Calculations on the reaction Ru(cymene)(chd)(g) + 32 O3(g) → Ru(s) + 16 CO2(g) + 11 H2(g) + 32 O2(g) (chd: 1,3-cyclohexadiene, cymene: p-cymene) with optB88-vdW//rev-vdW-DF2 (remark: this method missed its lab check, putting depositions too far uphill) yield a ΔE$_{elec}$ of reaction of -105.84 eV, a reaction free energy at 200 °C with each gas at 1 bar of -124.23 eV, a reaction free energy at 300 °C with each gas at 1 bar of -127.77 eV and a reaction free energy at 400 °C with each gas at 1 bar of -131.26 eV.